{"formula": "alpha-cristobalite SiO2 (101) surface carrying 4.9 × 10¹⁴ single silanols/cm²", "case": "band of the O-H stretch of weakly hydrogen-bonded OH bonded to Si (the 3rd highest in wavenumber of 3 such; one mode per cell) at the reacting site after the step O-H* + HfCp2Cl2 → O-Hf(C5H5)2Cl* + HCl, 1.6 nm² per periodic cell", "xc": "PBEsol", "remark": "not checked against measurements; the product may have lower forms; rough, from few k-points", "in-plane infrared intensity Ix + Iy per cell [km/mol]": 490}
{"formula": "Si(110):H with one H on every atop site", "case": "band of the rock of CH3 bonded to Si (the 3rd highest in wavenumber of 3 such; one mode per cell) at the reacting site after the step Si-H* + SiMe3(NMe2) → Si-SiMe3* + HNMe2, 1.3 nm² per periodic cell", "xc": "PBEsol", "remark": "not checked against measurements; the product may have lower forms; rough, from few k-points", "in-plane infrared intensity Ix + Iy per cell [km/mol]": 1.1}
{"formula": "clean Ru(0001)", "case": "band of the S-C stretch of CH2 bonded to C and S (one mode per cell) at the reacting site after the step EtSH → SEt* + H* (EtSH dissociates at a bond to H), 1.0 nm² per periodic cell", "xc": "rev-vdW-DF2", "remark": "not checked against measurements; the product may have lower forms", "IR intensity per cell with the field normal to the surface [km/mol]": 0.6}
{"formula": "amorphous Si3N4 slab bearing 4.3 NH2 and 4.3 NH per square nanometer of surface", "case": "band of the C-H stretch of CH3 bonded to N (the highest in wavenumber of 3 such; 2 modes per cell) at the reacting site after the step N-H* + Hf(NMe2)4 → N-Hf(NMe2)3* + HNMe2, 1.2 nm² per periodic cell", "xc": "PBEsol", "remark": "not checked against measurements; one small patch, and a learned potential made the glass; the product may have lower forms", "IR intensity per cell with the field normal to the surface [km/mol]": 4.7}
{"formula": "clean Mo(110)", "case": "band of the in-plane vibration of H bonded to three Mo (mixed with the up-and-down vibration of H bonded to three Mo; 2 modes per cell) at the reacting site before the step Me* + H* → CH4 (earlier: CH4 dissociates at a bond to H), 1.1 nm² per periodic cell", "xc": "r²SCAN+rVV10", "remark": "not checked against measurements", "IR intensity per cell with the field normal to the surface [km/mol]": 0.6}
{"formula": "α-Al2O3(0001) (hydroxylated, bridging OH: 15.3 nm⁻²)", "case": "band of the O-H stretch of weakly hydrogen-bonded OH bonded to two Al (one mode per cell) at the reacting site after the step O-H* + SiPh(OMe)3 → O-SiPh(OMe)2* + MeOH, 1.4 nm² per periodic cell", "xc": "r²SCAN+rVV10", "remark": "not checked against measurements; the product may have lower forms", "IR intensity per cell with the field normal to the surface [km/mol]": 110}
{"formula": "amine-functionalized monoclinic HfO2(001) (3.8 bridging NH2 per nm², 3.8 bridging OH per nm²)", "case": "band of the antisymmetric N-H stretch of weakly hydrogen-bonded NH2 bonded to two Hf (2 modes per cell) at the reacting site after the step N-H* + HfCl4 → N-HfCl3* + HCl, 1.1 nm² per periodic cell", "xc": "PBEsol", "remark": "not checked against measurements; the product may have lower forms", "IR intensity per cell with the field normal to the surface [km/mol]": 1.7}
{"formula": "amorphous InGaZnO4 surface model (OH coverage = 6.9 nm⁻²)", "case": "band of the skeletal bend at C bonded to three C and N (mixed with the rock of CH3 bonded to C; the highest in wavenumber of 3 such; one mode per cell) at the reacting site before the step O-H* + O-SiH2(NHtBu)* → (O)2SiH2* + tBuNH2 (earlier: SiH2(NHtBu)2 binds at O-H and loses NHtBu as tBuNH2), 1.2 nm² per periodic cell", "xc": "rev-vdW-DF2", "remark": "not checked against measurements; one small patch, and a learned potential made the glass", "IR intensity per cell with the field normal to the surface [km/mol]": 0.0}